{"formula": "amorphous phase of InGaZnO4 (270 K/ps quench)", "case": "Ga atom (bonded to 5 O; 3.59 Å from the defect) at interstitial H (charge -1; as H on metal; nearest metals Zn at 1.6 Å, In at 1.9 Å, Zn at 2.9 Å, In at 3.1 Å and Ga at 3.2 Å)", "xc": "DFT (r2SCAN)", "remark": "such values missed their lab check; a learned potential made the glass; usually not the lowest form at this charge", "⁷¹Ga QCC (C_Q) [MHz]": -31.3, "asymmetry parameter η of the electric field gradient tensor": 0.21}